When the (221) surface of TaBaO₃ (Pm3̄m) is calculated with r²SCAN+rVV10, the surface energy σ is 1.59 J/m². We ran r²SCAN+rVV10 on MgCd2S3 (Cmc21) and found that its net spin moment is 0.00 μB per atom. We ran r2SCAN on the (010) surface of Ba4In6O13 (Iba2) and found that its surface energy σ is 1.09 J/m². When TlAu₄Sc₅ (P4/mmm) is calculated with r2SCAN, the V/N is 20.1 Å³/atom. When ZrSc₇N₈ (Fm3̄m) is calculated with r2SCAN, the density is 4.70 g/cm3, the ΔE vs. competing phases is -3 meV per atom, the E_coh per atom is 6.69 eV per atom and the N(E_F) is 0.11 per eV per atom. When CuSm₂RbSe₄ (Cmcm) is calculated with r2SCAN (remark: 4f moments left out), the net spin moment is 0.00 μB per atom. When BiKGeS₄ (P2₁/c) is calculated with HSE06, the calculated E_g is 2.75 eV. When MgInGaO4 (Imma) is calculated with HSE06, the calculated E_g is 3.69 eV.